Calculated properties

Within r2SCAN meta-GGA, Co$_2$Ni (Immm, no. 71) is found to have a mean atomic volume of 10.6 Å3/atom.